DFT results

crystal; symmetry; case; functional; adsorption energy of H by RPBE [eV]
NiIrO4; Cmmm; (010) surface; RPBE; -1.43